First-principles data

Compound	System	Theory	Remark	Core-level Co 2p3/2 binding energy (from the Fermi level, calibrated to one measured line) [eV]
bare Co(0001) slab	surface Co atom (bonded to 9 Co, and to C of the adsorbate; 0.1 Å above the adsorbate-free surface's top heavy atom; one of 2 alike) beside reacted CoCp2 (split into C10H8Co (on Co) and 2 × H (on Co)), θ = 1.19 nm⁻²	r2SCAN ΔSCF on r2SCAN+rVV10 geometries	its lab check passed, but had no case like this; its calibration, in a metal, may not carry over; other products may be lower; about the mean of a spin-split line	778.47